DD-PBE0 gives an interstitial O2 molecule in amorphous In-Ga-Zn oxide (In:Ga:Zn = 3:2:1) (at a site beside a void where it rests at charge 0 as a triplet O2 molecule, with O bonded to no metal, and O bonded to In at 2.58 Å, Fermi level at the conduction band minimum, against O2 gas) (remark: a learned potential made the glass; not checked against measurements, and a related check on crystals missed; without dispersion; one site in one model) a ΔE_f (charge 0) of 1.17 eV, a ΔE_f (charge -1) of 0.15 eV and a ΔE_f (charge -2) of -0.51 eV.
ωB97M-V/SMD//B3LYP-D4 predicts that the third transition state in the aqueous cleavage of the Si-O bond of Si(OH)3-OZr(OH)3 (a cluster model of a silicate of Zr) by HF with H3O⁺ (3 further explicit waters, etchant at 1 mol/L, its parts already together, associative path; at this point: Si-O breaks) has a Si–O(leaving group) Wiberg bond index of 0.22, an IAO-derived charge of the silicon center of 1.95 e and a leaving O atom charge (IAO) of -0.81 e.
optB88-vdW//rev-vdW-DF2 predicts that the decomposition of adsorbed CH3NCH2 to adsorbed CH3NCH and adsorbed H on the nitrogen-terminated (10-11) face of ε-TaN (remark: not checked against measurements) has a reaction energy with each species adsorbed separately of -0.72 eV.
r2SCAN+rVV10 gives (0001)-oriented wurtzite AlN between shorted (110)-oriented tungsten electrodes (12 cation planes thick, bcc W strained to fit the film, abrupt single-domain model, planes counted from the interface that the polarization points away from) (remark: not checked against measurements) an out-of-plane polar cation–anion displacement δ_z in cation plane 1 of 0.60 Å, an out-of-plane polar cation–anion displacement δ_z in cation plane 2 of 0.59 Å, an out-of-plane polar cation–anion displacement δ_z in cation plane 3 of 0.60 Å, an out-of-plane polar cation–anion displacement δ_z in cation plane 4 of 0.60 Å, an out-of-plane polar cation–anion displacement δ_z in cation plane 5 of 0.60 Å and an out-of-plane polar cation–anion displacement δ_z in cation plane 6 of 0.60 Å.
rev-vdW-DF2 gives the Br-transfer step from adsorbed BH2Br to the Mo(321) surface, BH2Br* → BH2* + Br* a B-Br separation at the saddle point for the dissociating bond of 2.42 Å, an abs(ν_imag) at the TS, rigid slab of 94 cm-1, a net atomic Bader charges summed over the adsorbate in the transition state of -0.95 e and a zero-point energy correction to the forward activation energy of -0.02 eV.
scalar-relativistic ωB97M-V gives the rhodium–osmium neutral-atom pair in isolation (lowest state found, referenced to the free atoms) (remark: not checked against measurements) an E_int at R = 0.4 Å of 7714.9 eV, an E_int at R = 0.45 Å of 5341.4 eV, an E_int at R = 0.5 Å of 3780.0 eV, an E_int at R = 0.6 Å of 2042.5 eV, an E_int at R = 0.7 Å of 1169.8 eV and an E_int at R = 0.8 Å of 679.6 eV.
r2SCAN+rVV10 on rev-vdW-DF2 geometries predicts that an ordered monolayer of the carboxylic acid C3H6O2 (R-COOH → RCOO* + H*, R = ethyl, H* on a surface anion) on pristine (001) facet of monoclinic-phase HfO2 (packing density 2.53 molecules/nm², 2 per supercell) (remark: this kind of calculation missed its lab check; such changes were mostly too negative; includes a rearrangement of the surface) has a ΔWF upon coating (vacuum-level offset, band bending not included) of -1.78 eV.
RPBE on r2SCAN+rVV10 geometries predicts that Ga adatom on a free-standing graphene monolayer with one missing C atom (remark: the same calculation in r2SCAN+rVV10 missed its lab check) has an E_sheet + E_free atom − E_sheet+atom at the most stable site of 3.64 eV, an energy at the penetration transition state, referenced to the free atom of -1.72 eV, a most favourable site energy, adatom on the perfect sheet taken as zero of -3.16 eV and an E_TS for penetration vs. adatom on the pristine sheet of -1.24 eV.
r2SCAN with HSE06 band edges predicts that Si on Al's site in InAl7N8 (Cm) (an ordered alloy, on the 4b site with 4 N neighbours at a mean 1.89 Å, with the pure elements as reservoirs) (remark: not checked against measurements) has a formation energy with the Fermi level at midgap of 0.28 eV and a favored charge state for the Fermi level at the gap center of 1 e.
DD-PBE0 on HSE06 geometries predicts that interstitial Zn in diamond cubic Si (Fd-3m) (charge +1, spin 1/2, about Td symmetry, nucleus: Si with 4 Si at 2.36 to 2.42 Å and 1 Zn at 2.76 Å, 2.76 Å from the atom with the most spin, mean of 6 alike) (remark: probably depends on the cell's size) has an atomic spin population (Voronoi partitioning) of 0.016 electrons.
PBEsol on rescaled r2SCAN geometries gives a free-standing 3.07 nm thick (111) film of CoSi2 (Fm-3m) (30 atomic layers, both faces Si-terminated and cut 0.77 Å above the next Co layer, with 8.2 F atoms/nm² adsorbed in an ordered layer on the top face, 300 K, current along [1-21]) (remark: not checked against measurements) a width-normalised ballistic conductance for a chemical potential shift of -0.2 eV of 31.1 G₀/nm, a width-normalised ballistic conductance for a chemical potential shift of -0.1 eV of 30.0 G₀/nm, a width-normalised ballistic conductance for a chemical potential shift of +0.1 eV of 26.1 G₀/nm and a width-normalised ballistic conductance for a chemical potential shift of +0.2 eV of 23.9 G₀/nm.
r2SCAN+rVV10 gives an isolated slab of 3 cation layers cut parallel to the (010) plane of β-Ga2O3 (space group C2/m) (bare slab, Miller indices for a 12.2 × 3.0 × 5.8 Å cell) (remark: not checked against measurements; the film left that phase as it relaxed, and what it became depends on the search) an effective coordination number (ECoN) of cation layer 1, counted from the surface (average of the two surfaces) of 3.7 and an effective coordination number (ECoN) of cation layer 2, counted from the surface (average of the two surfaces) of 4.3.
RPBE predicts that Fe ad-cluster of 2 atoms on W(110) (most stable structure located, not reacted with the substrate) (remark: the same calculation in r2SCAN+rVV10 missed its lab check) has an energy per atom to break the cluster up completely into isolated adatoms on the surface of 0.07 eV, a detachment energy of one atom to an isolated adatom of 0.14 eV, a ΔE per atom relative to bulk metal of 0.17 eV and a mean adsorption energy per atom relative to free atoms (positive = exothermic) of 4.10 eV.
r2SCAN ΔSCF gives an O atom (bonded to 2 Hf at 2.13 to 2.62 Å and 3 Ti at 2.17 to 2.19 Å; 1.3 Å outside the electrode's outer plane that the polarization points away from) in a stack of orthorhombic Hf0.5Zr0.5O2 between TiN(111) electrodes (remark: atoms' shifts narrowly missed their lab check; one small model of the interface; the stack's own moments are left out; the shift's zero is unsure by a few tenths of an eV) a shift in oxygen 1s binding energy from the average for orthorhombic-phase Hf0.5Zr0.5O2 lying 3 to 5.5 Å from the metal electrode of -0.14 eV.
r2SCAN ΔSCF on r2SCAN+rVV10 geometries predicts that a surface Ti atom (bonded to 5 O, and to Cl of the adsorbate; 0.7 Å below the adsorbate-free surface's top heavy atom; one of 3 alike) beside the adsorbed product of the step HfCl4 → HfCl3* + Cl* on clean anatase TiO2(101) (0.86 nm⁻² coverage) (remark: its lab check passed, but had no case like this; the product may have lower forms; less sure for a transition metal in a compound) has a Ti 2p3/2 core-level shift excluding final-state screening, relative to the same line of the substrate of -0.04 eV.
PBE0-D3(BJ)//ωB97X-D3(BJ) gives the gas-phase dissociative electron attachment e⁻ + SnMe3(CH2Ph) → SnMe2(CH2Ph)⁻ + CH3 (remark: not checked against measurements) a thermochemical threshold at 0 K of 1.07 eV.
transition-state theory on r2SCAN+rVV10 gives the reaction Mo(PhEt)2 → C16H19Mo* + H* (by C-H scission; Mo(PhEt)2 = bis(ethylbenzene)molybdenum) on Pt(111) (clean surface) (1.07 nm² periodic slab, gas held at 10 Pa) (remark: this method missed its lab check on sticking probabilities; crowded by its periodic images; the adsorbed molecule has a nearly broken bond; with estimated vibrations) an Arrhenius activation energy for reaction from the adsorbed state (250 °C) of 1.25 eV, a log10(ν / s⁻¹) of the reaction out of the adsorbed state at 250 °C of 15.4 and a log10 of the forward rate constant from the adsorbed state (s⁻¹) at 250 °C of 3.4.
harmonic transition-state theory on RPBE//rev-vdW-DF2 predicts that the SiICH2CHCH2* → CH2CHCH2* + SiI* reaction on nickel-terminated δ-Ni2Si(100) (axes b < a < c) (remark: the saddle has no imaginary mode on a rigid slab; an earlier saddle may be higher) has a log10 of the forward rate coefficient in s⁻¹ at 200 °C of 4.6, a log10 of the forward rate coefficient in s⁻¹ at 300 °C of 6.1 and a log10 of the forward rate coefficient in s⁻¹ at 400 °C of 7.2.
r²SCAN predicts that monoclinic HfO2 (P21/c) with compensating vacancies on 1.56% of the O sites and 6.25 cat.% Al successively filling adjacent cation planes perpendicular to the b axis of the polar phase (variable-cell relaxation to zero stress, Hf30Al2O63 supercell) (remark: not checked against measurements) has a direction-averaged optical permittivity of 4.44.
r2SCAN + harmonic transition-state theory gives a regular O atom near the interface of amorphous Al2O3 on amorphous InGaZn4O7 (2.2 Å into the amorphous InGaZn4O7 from interface 1, total charge +1, reaction: O-H → H on another O, sought towards the channel's middle) (remark: one path at one site in one model; only H's modes are counted; no tunnelling; not checked against measurements) a k_r,H/k_r,D at 125 °C of 3.9 and a k_r,H/k_r,D at 400 °C of 2.4.
r2SCAN+rVV10 predicts that one H2 molecule on a defect-free, unsupported hexagonal SiO2 bilayer membrane (at the equilibrium physisorption geometry) has a maximal single-atom displacement in the host sheet of 0.03 Å and a total spin moment M_s of 0.00 μ_B.
PBEsol + Landauer transport predicts that Mg solute at the Σ13(320)[001] symmetric tilt grain boundary of fcc Cu (taking the place of copper atoms, 4.34 solute atoms per square nanometre) (remark: the same calculation in r2SCAN missed its lab check on pure metals' clean boundaries; may not be converged) has a solute-induced increase in specific grain boundary resistance of 0.045 fΩ m², a resistance-area product of 0.161 fΩ m², a mean electron reflectance of 15.8 % and a Landauer conductance per unit area of 0.9832 ×10¹⁵ S/m².
r2SCAN+rVV10 gives the reaction Si-CH3 + NH3 → Si-NH2 + CH4 of one molecule with one Si-CH3 bond in low-k organosilicate glass (SiCOH) with a 2:3 CH3:Si ratio (Si27C18O45H54 supercell) (TS geometry, one site chosen for a low TS energy (before reaction: bond length 1.83 Å, Si under attack bound to 3 O and 1 C, departing C bound to 3 H and 1 Si at 110°, 110° and 112° from the bond)) (remark: the glass is a bond-switching model) an imaginary frequency (rest of the glass fixed) of 1295 cm-1, an interatomic distance from the attacked Si center to the leaving-group C of 2.29 Å, a d(Si–N) between the attacked atom and the N from the molecule of 1.83 Å, a N(molecule)–H(transferred) distance of 1.22 Å and a distance between the leaving C and the transferred H of 1.49 Å.
rev-vdW-DF2//r2SCAN+rVV10 predicts that the reaction SiH2Cl2(g) + H* → SiHCl2* + H2(g) (exchange with a surface group; the two bonds swap partners) at a surface Ge atom on Ge(111) surface covered with adsorbed hydrogen (1.25 nm² surface cell) (remark: not checked against measurements) has an E_a (relative to the adsorbed state) of 2.10 eV, a ΔE_TS with reactants at infinite separation as reference of 1.90 eV, a backward barrier from the adsorbed products of 2.37 eV and an overall reaction barrier, maximum energy rise from any state to a subsequent state, including product desorption of 2.10 eV.